DFT results

MnP-type FeAs (Pnma), (101) surface, ending in As over Fe2As by r2SCAN -> directionally averaged tensile surface stress 1.1 N/m
niobium nickel phosphide (Nb2NiP) (P21/m, monoclinic), (001)-oriented surface, terminated by Nb over P by r2SCAN -> directionally averaged tensile surface stress -1.7 N/m
C12H8Br2FeN4(010) slab (Pnnm, orthorhombic), terminated by N over H by r2SCAN+rVV10 -> directionally averaged tensile surface stress 0.1 N/m
TiW3 (Fm-3m), (111) surface, ending in half a plane of Ti over W by r2SCAN -> directionally averaged tensile surface stress 2.0 N/m
YRh4ZnIn2 intermetallic (P4/mmm, tetragonal), (101)-oriented surface, terminated by half a layer of YZn over Rh by r2SCAN -> directionally averaged tensile surface stress 1.1 N/m
Ba3OSi(121) slab (Imma, orthorhombic), terminated by 2 Ba over Ba by r2SCAN+rVV10 (remark: The ionisation energy lies outside the usual range, so it may be wrong) -> directionally averaged tensile surface stress 0.7 N/m
CN3Zr4(110) slab (Pm-3m, cubic), terminated by half a layer of Zr2N2 over Zr2CN by r2SCAN -> directionally averaged tensile surface stress 1.8 N/m
lanthanum aluminum germanide (La2Al2Ge3) (C2/m, monoclinic), (001)-oriented surface, terminated by La over Ge by r2SCAN -> directionally averaged tensile surface stress -0.3 N/m
CGeTi3(130) slab (Cmcm, orthorhombic), terminated by Ge over 3 Ti by r2SCAN -> directionally averaged tensile surface stress 2.4 N/m
Mg2Ag2In intermetallic (C2/c, monoclinic), (20-1)-oriented surface, terminated by Mg over Ag2In by r2SCAN -> directionally averaged tensile surface stress 2.3 N/m
C5H10N7NaO2(011) slab (P-1, triclinic), terminated by H (out of NaC3H2N) over H (out of CH2), H (out of HN), CO (out of CNO), N, H, N (out of CNO), N (out of HN), CH (out of CH2), NaC3HN (out of NaC3H2N) and HN by r2SCAN+rVV10 -> directionally averaged tensile surface stress 0.1 N/m
o-MAX AlC2Mo2Ti(10-10) slab, terminated by 0.5 Al (out of TiAl) over Mo (out of MoC), C (out of MoC), TiAl0.5 (out of TiAl) and MoC by r2SCAN -> directionally averaged tensile surface stress 1.3 N/m
beta-As2BaZn2(101) slab (I4/mmm, tetragonal), terminated by As over Zn by r2SCAN -> directionally averaged tensile surface stress 0.1 N/m
copper molybdenum fluoride (CuMoF6) (P-1, triclinic), (010)-oriented surface, terminated by F over F and F by r2SCAN+U -> directionally averaged tensile surface stress 0.4 N/m
BaIn2 intermetallic (Imma, orthorhombic), (110)-oriented surface, terminated by In over Ba by r2SCAN -> directionally averaged tensile surface stress 0.3 N/m
manganese rhodium silicide (MnRhSi) (Pnma, orthorhombic), (001)-oriented surface, terminated by Mn over Si by r2SCAN -> directionally averaged tensile surface stress 0.3 N/m
calcium manganese tantalum oxide (Ca2MnTa2O8) (C2/c, monoclinic), (001)-oriented surface, terminated by half a layer of O over 2 O, O, Ca2MnTa2, O, 2 O, 2 O and 2 O by r2SCAN+U -> directionally averaged tensile surface stress 2.0 N/m
MnBe2 (P63/mmc), (10-11) surface, ending in half a plane of Be over 2 Be by r2SCAN -> directionally averaged tensile surface stress 0.6 N/m
lithium cerium phosphide (Li2CeP2) (P-3m1, trigonal), (0001)-oriented surface, terminated by Li over P by r2SCAN -> directionally averaged tensile surface stress 0.3 N/m
Y2PtS (Cmcm), (010) surface, ending in S over Y by r2SCAN -> directionally averaged tensile surface stress 0.9 N/m
europium aluminum germanide (EuAl2Ge2) (P-3m1, trigonal), (10-11)-oriented surface, terminated by Al over Ge by r2SCAN -> directionally averaged tensile surface stress 0.0 N/m
COZr2(110) slab (C2/c, monoclinic), terminated by ZrO over O by r2SCAN -> directionally averaged tensile surface stress 0.8 N/m
EuAu2Si2 (I4/mmm), (001) surface, ending in half a plane of Eu over Si by r2SCAN -> directionally averaged tensile surface stress 0.3 N/m
chromium palladium arsenide (CrPd5As) (P4/mmm, tetragonal), (001)-oriented surface, terminated by half a layer of As over 2 Pd by r2SCAN -> directionally averaged tensile surface stress 1.4 N/m
NdCr4Al8 intermetallic (I4/mmm, tetragonal), (110)-oriented surface, terminated by half a layer of Cr over 2 Al by r2SCAN -> directionally averaged tensile surface stress 1.1 N/m
lanthanum palladium silicide (La3Pd4Si4) (Immm, orthorhombic), (114)-oriented surface, terminated by Si over Si and LaPd by r2SCAN -> directionally averaged tensile surface stress 0.6 N/m
Y6PtS5 (C2/m), (131) surface, ending in Y6PtS5 over Y6PtS5 by r2SCAN -> directionally averaged tensile surface stress 1.7 N/m
hafnium copper germanide (Hf2CuGe4) (Cmcm, orthorhombic), (110)-oriented surface, terminated by Hf over Ge, Ge and Cu by r2SCAN -> directionally averaged tensile surface stress 0.9 N/m
Mg2Au3Al intermetallic (Cmmm, orthorhombic), (110)-oriented surface, terminated by half a layer of Au over Mg, Au and Al by r2SCAN -> directionally averaged tensile surface stress 2.0 N/m
TiNiGe (Pnma), (100) surface, ending in Ti over Ni by r2SCAN -> directionally averaged tensile surface stress -3.2 N/m
Ba3Pd2Sb4 (C2/m), (100) surface, ending in half a plane of Ba over Sb by r2SCAN+rVV10 -> directionally averaged tensile surface stress 0.5 N/m
Ca2NiO4 (I4/mmm), (101) surface, ending in half a plane of NiO over O by r2SCAN -> directionally averaged tensile surface stress 0.3 N/m